{"formula": "Sb₄As₂Te₃Se", "sg": "Cm", "xc": "rev-vdW-DF2", "formation energy [eV per atom]": -0.07}
{"formula": "KScSeS", "sg": "C2/m", "xc": "PBEsol", "formation energy [eV per atom]": -1.71}
{"formula": "YPd2ZnGa2", "sg": "P-3m1", "xc": "HSE06", "remark": "doubtful: it includes the strain energy of another functional's geometry", "formation energy [eV per atom]": -0.80}
{"formula": "Ge₂Sb₄Se₃Te₅", "sg": "R3m", "xc": "rVV10", "formation energy [eV per atom]": -0.15}
{"formula": "Rh₂P₂SeS", "sg": "P2₁", "xc": "PBEsol", "formation energy [eV per atom]": -0.75}
{"formula": "Hf₃RhCo₂Al₃", "sg": "P-62m", "xc": "SevenNet-0 (machine-learned potential)", "formation energy [eV per atom]": -0.68}
{"formula": "GeSi5", "sg": "P2/c", "xc": "PET-OMat-S (machine-learned potential)", "formation energy [eV per atom]": 0.01}
{"formula": "NbCoGe", "sg": "Pnma", "xc": "r²SCAN", "formation energy [eV per atom]": -0.43}
{"formula": "TlGeF₂Br", "sg": "P2₁/m", "case": "2D sheet, number of layers: 1", "xc": "LDA", "remark": "doubtful: it includes the strain energy of another functional's geometry", "formation energy [eV per atom]": -1.60}
{"formula": "LaCr₂P₂", "sg": "I4/mmm", "xc": "LDA", "remark": "doubtful: it includes the strain energy of another functional's geometry", "formation energy [eV per atom]": -0.83}
{"formula": "PdZrMoSe₆", "sg": "Cm", "case": "2D sheet, number of layers: 1", "xc": "MS1", "remark": "doubtful: it includes the strain energy of another functional's geometry", "formation energy [eV per atom]": -0.66}
{"formula": "HfRuPtSi2", "sg": "I-4m2", "xc": "PET-OMat-S (machine-learned potential)", "formation energy [eV per atom]": -0.78}
{"formula": "Zn₅S₂SeTe₂", "sg": "R3m", "xc": "r2SCAN+SOC", "remark": "doubtful: it includes the strain energy of another functional's geometry", "formation energy [eV per atom]": -0.72}
{"formula": "Tl2PbI4", "sg": "C2/m", "xc": "LDA", "remark": "doubtful: it includes the strain energy of another functional's geometry", "formation energy [eV per atom]": -0.87}
{"formula": "HfSnPtS₆", "sg": "Cm", "xc": "MACE-MPA-0+D3(BJ) (machine-learned potential)", "formation energy [eV per atom]": -0.86}
{"formula": "InSn", "sg": "Pmmn", "xc": "LDA", "remark": "doubtful: it includes the strain energy of another functional's geometry", "formation energy [eV per atom]": 0.08}
{"formula": "HfZrSi₄C₆", "sg": "Cm", "xc": "MACE-MPA-0 (machine-learned potential)", "formation energy [eV per atom]": -0.04}
{"formula": "YWO₄", "sg": "C2/c", "xc": "PBEsol", "formation energy [eV per atom]": -2.76}
{"formula": "ScTa₃Nb₅", "sg": "Imm2", "xc": "HSE06", "formation energy [eV per atom]": 0.09}
{"formula": "SnGeTe₃", "sg": "Ima2", "xc": "PBEsol", "formation energy [eV per atom]": -0.09}
{"formula": "SnGeSTe", "sg": "Pm", "xc": "rVV10", "formation energy [eV per atom]": -0.31}
{"formula": "Pd₁₂Al₃Cd", "sg": "Im-3m", "xc": "mBEEF", "formation energy [eV per atom]": -0.59}
{"formula": "AgCuIn₂S₄", "sg": "I-42m", "xc": "r2SCAN+D4", "remark": "doubtful: it includes the strain energy of another functional's geometry", "formation energy [eV per atom]": -0.64}
{"formula": "In₂Al₃P₅", "sg": "R3m", "xc": "r²SCAN", "formation energy [eV per atom]": -0.56}